Calculated properties

WS2 (4 ML, layer sequence AbA BcB AbA BcB) (sites lettered from the bottom, anions in capitals) was studied in r2SCAN+rVV10 (remark: not checked against measurements), where its zone-center VBM energy with the top-side vacuum level set to zero equals -5.371 eV, its VBM weight on layer 1 from the bottom equals 11 %, its VBM weight on layer 2 from the bottom equals 43 %, its VBM weight on layer 3 from the bottom equals 37 %, its VBM weight on layer 4 from the bottom equals 10 % and its conduction band edge at a fraction 0.53 of the path from Γ to K with respect to the vacuum level above the slab equals -4.063 eV. Within rev-vdW-DF2 with spin-orbit coupling, monolayer HfS2 on a polar monolayer of α-In2Se3-type Ga2S3 (1×1 on 1×1 cells, the polar layer strained to fit, the polar layer's dipole away from HfS2, which lies on its sixfold side) (remark: not checked against measurements) is found to have a zone-center VBM energy with the top-side vacuum level set to zero of -6.454 eV, a VBM weight on layer 1 from the bottom of 0.00 %, a VBM weight on layer 2 from the bottom of 100 %, an energy of the conduction band bottom at M with the top-side vacuum level set to zero of -5.404 eV, a CBM weight on layer 1 from the bottom of 13 % and a CBM weight on layer 2 from the bottom of 87 %. a 4-layer MoS2 slab in the AbA CaC AbA BaB configuration (sites lettered from the bottom, anions in capitals) was studied in r2SCAN+rVV10 (remark: not checked against measurements), where its zone-center VBM energy with the top-side vacuum level set to zero equals -5.564 eV, its VBM weight on layer 1 from the bottom equals 10 %, its VBM weight on layer 2 from the bottom equals 36 %, its VBM weight on layer 3 from the bottom equals 43 %, its VBM weight on layer 4 from the bottom equals 11 % and its CBM energy at the K point referenced to the top-surface vacuum level equals -4.443 eV. Within r2SCAN, monolayer NbOBr2 in the NbOI2 structure (at -2% strain along the halogen-bridged axis with the other axis held, relaxed from a polar start) (remark: not checked against measurements) is found to have a valence band edge referenced to the upper vacuum level of -6.016 eV and a conduction band minimum relative to the top vacuum level of -4.825 eV. monolayer MoSe2 on a polar monolayer of α-In2Se3-type Ga2Se3 (2×2 on √3×√3 cells, rotated by 30°, the polar layer strained to fit, the polar layer's dipole towards MoSe2, which lies on its fourfold side) was studied in rev-vdW-DF2 with spin-orbit coupling (remark: not checked against measurements), where its valence band maximum relative to the vacuum above (at 0.44 of the way from Γ to K in the supercell's folded zone) equals -5.126 eV, its VBM weight on layer 1 from the bottom equals 100 %, its VBM weight on layer 2 from the bottom equals 0.00 %, its conduction band minimum relative to the vacuum above (at 0.25 of the way from M to K in the supercell's folded zone) equals -4.115 eV, its CBM weight on layer 1 from the bottom equals 82 % and its CBM weight on layer 2 from the bottom equals 18 %. a bilayer of GaSe-type In2SSe (S-In-In-Se from the bottom) on InSe in AbbA CaaC stacking (sites lettered from the bottom, anions in capitals, strained to a common lattice) was studied in optB86b-vdW (remark: not checked against measurements), where its valence band edge referenced to the upper vacuum level equals -5.808 eV and its conduction band minimum relative to the top vacuum level equals -4.732 eV. a bilayer of α-In2Se3-type In2S3 (fourfold side down) in AbBcA CbBaC stacking (sites lettered from the bottom, anions in capitals) was studied in rev-vdW-DF2 (remark: not checked against measurements; rough, as the gap is nearly or fully closed; a layer's own planes slip at some shifts, so it may keep its form only by symmetry), where its valence band edge referenced to the upper vacuum level equals -7.190 eV and its conduction band minimum relative to the top vacuum level equals -7.186 eV. a 4-layer stack of InSe in AbbA CaaC AbbA BaaB stacking (sites lettered from the bottom, anions in capitals) was studied in LDA (remark: not checked against measurements), where its valence band edge referenced to the upper vacuum level equals -5.558 eV and its conduction band minimum relative to the top vacuum level equals -4.870 eV. a bilayer of WSSe (Se-W-S from the bottom) on WSe2 in AbA CbC stacking (sites lettered from the bottom, anions in capitals, strained to a common lattice) was studied in rev-vdW-DF2 with spin-orbit coupling (remark: not checked against measurements), where its Ev(K) vs. top-surface vacuum level equals -5.761 eV, its VBM weight on layer 1 from the bottom equals 99 %, its VBM weight on layer 2 from the bottom equals 1 %, its conduction band edge at a fraction 0.55 of the path from Γ to K with respect to the vacuum level above the slab equals -4.600 eV, its CBM weight on layer 1 from the bottom equals 80 % and its CBM weight on layer 2 from the bottom equals 20 %. Within rev-vdW-DF2, few-layer WSe2 (5 layers, AbA CaC AcA CbC BcB stacking order) (sites lettered from the bottom, anions in capitals) (remark: not checked against measurements) is found to have a valence band edge referenced to the upper vacuum level of -5.120 eV and a conduction band minimum relative to the top vacuum level of -4.080 eV. Within HSE06 on r2SCAN+rVV10 geometries, a 6-layer MoSe2 slab with the stacking sequence AbA BcB AbA BcB AbA BcB (sites lettered from the bottom, anions in capitals) (remark: not checked against measurements) is found to have a zone-center VBM energy with the top-side vacuum level set to zero of -5.435 eV, a VBM weight on layer 1 from the bottom of 3 %, a VBM weight on layer 2 from the bottom of 18 %, a VBM weight on layer 3 from the bottom of 29 %, a VBM weight on layer 4 from the bottom of 31 % and a VBM weight on layer 5 from the bottom of 16 %. parallel-stacked bilayer SnS2 (AbC AbC) (sites lettered from the bottom, anions in capitals) was studied in rev-vdW-DF2 with spin-orbit coupling (remark: not checked against measurements), where its E_VBM − E_vac(top) at 0.32 of the way from Γ to M equals -6.898 eV, its VBM weight on layer 1 from the bottom equals 50 %, its VBM weight on layer 2 from the bottom equals 50 %, its energy of the conduction band bottom at M with the top-side vacuum level set to zero equals -5.490 eV, its CBM weight on layer 1 from the bottom equals 50 % and its CBM weight on layer 2 from the bottom equals 50 %. monolayer GeS in the SnS structure (at -4% biaxial strain, relaxed from a polar start) was studied in r2SCAN+rVV10 (remark: not checked against measurements), where its valence band maximum relative to the vacuum above (at 0.78 of the way from Γ to X) equals -5.119 eV and its CBM energy at the Γ point referenced to the top-surface vacuum level equals -3.644 eV. Within rev-vdW-DF2 with spin-orbit coupling, a 5-layer stack of BN in Ab Ca Bc Ca Ac stacking (sites lettered from the bottom, anions in capitals) (remark: not checked against measurements) is found to have an Ev(K) vs. top-surface vacuum level of -5.950 eV, a VBM weight on layer 1 from the bottom of 0.00 %, a VBM weight on layer 2 from the bottom of 0.00 %, a VBM weight on layer 3 from the bottom of 100 %, a VBM weight on layer 4 from the bottom of 0.00 % and a VBM weight on layer 5 from the bottom of 0.00 %. Within HSE06 on r2SCAN+rVV10 geometries, monolayer GeSe in the SnS structure (at +4% strain along the armchair axis with the other axis held, relaxed from a polar start) (remark: not checked against measurements) is found to have a valence band maximum relative to the vacuum above (at 0.76 of the way from Γ to X) of -5.412 eV and a conduction band edge at a fraction 0.75 of the path from Γ to Y with respect to the vacuum level above the slab of -3.202 eV. Within rev-vdW-DF2, a stack of MoSe2, MoSe2 and WSe2 (bottom to top) in AbA BaB AcA stacking (sites lettered from the bottom, anions in capitals, strained to a common lattice) (remark: not checked against measurements) is found to have a valence band edge referenced to the upper vacuum level of -5.250 eV and a conduction band minimum relative to the top vacuum level of -4.242 eV. Within r2SCAN+rVV10, a monolayer of SnSe2 stacked on an identically oriented HfSe2 monolayer in the AbC AbC arrangement (sites lettered from the bottom, anions in capitals, strained to a common lattice) (remark: not checked against measurements) is found to have a zone-center VBM energy with the top-side vacuum level set to zero of -6.030 eV, a VBM weight on layer 1 from the bottom of 98 %, a VBM weight on layer 2 from the bottom of 2 %, an energy of the conduction band bottom at M with the top-side vacuum level set to zero of -5.221 eV, a CBM weight on layer 1 from the bottom of 25 % and a CBM weight on layer 2 from the bottom of 75 %. a bilayer van der Waals heterostructure of SnSe2 on ZrSe2 in the antiparallel AbC BaC configuration (sites lettered from the bottom, anions in capitals, strained to a common lattice) was studied in LDA (remark: not checked against measurements), where its valence band edge referenced to the upper vacuum level equals -5.805 eV and its conduction band minimum relative to the top vacuum level equals -5.544 eV. Within rev-vdW-DF2 with spin-orbit coupling, a bilayer of α-In2Se3-type Ga2S3 (fourfold side down) in AbBcA CaAbC stacking (sites lettered from the bottom, anions in capitals) (remark: not checked against measurements) is found to have an E_VBM − E_vac(top) at 0.31 of the way from Γ to M of -6.959 eV, a VBM weight on layer 1 from the bottom of 0.00 %, a VBM weight on layer 2 from the bottom of 100 %, a CBM energy at the Γ point referenced to the top-surface vacuum level of -6.639 eV, a CBM weight on layer 1 from the bottom of 97 % and a CBM weight on layer 2 from the bottom of 3 %. antiparallel bilayer HfSe2 with AbC AcB stacking (at -4% biaxial strain, sites lettered from the bottom, anions in capitals) was studied in rev-vdW-DF2 (remark: not checked against measurements; rough, as the gap is nearly or fully closed), where its valence band edge referenced to the upper vacuum level equals -5.166 eV and its conduction band minimum relative to the top vacuum level equals -5.298 eV. Within HSE06 on r2SCAN+rVV10 geometries, a parallel bilayer of PtS2 on H-MoTe2 in AbA CaB stacking (sites lettered from the bottom, anions in capitals, strained to a common lattice) (remark: not checked against measurements) is found to have an Ev(K) vs. top-surface vacuum level of -5.325 eV, a VBM weight on layer 1 from the bottom of 99 %, a VBM weight on layer 2 from the bottom of 1 %, a conduction band edge at a fraction 0.70 of the path from Γ to K with respect to the vacuum level above the slab of -4.366 eV, a CBM weight on layer 1 from the bottom of 5 % and a CBM weight on layer 2 from the bottom of 95 %. monolayer H-WTe2 on a polar monolayer of α-In2Se3 (2×2 on √3×√3 cells, rotated by 30°, the polar layer strained to fit, the polar layer's dipole towards H-WTe2, which lies on its fourfold side) was studied in rev-vdW-DF2 (remark: not checked against measurements), where its valence band edge referenced to the upper vacuum level equals -4.915 eV and its conduction band minimum relative to the top vacuum level equals -4.343 eV. Within optB86b-vdW, a bilayer of α-In2Se3 (fourfold side down) on α-In2Se3 (fourfold side up) in AcBbA CbBaC stacking (sites lettered from the bottom, anions in capitals) (remark: not checked against measurements) is found to have a valence band edge referenced to the upper vacuum level of -6.435 eV and a conduction band minimum relative to the top vacuum level of -5.957 eV. monolayer NbOCl2 in the NbOI2 structure (at +2% biaxial strain, relaxed from a polar start) was studied in r2SCAN (remark: not checked against measurements), where its valence band edge referenced to the upper vacuum level equals -6.178 eV and its conduction band minimum relative to the top vacuum level equals -4.957 eV.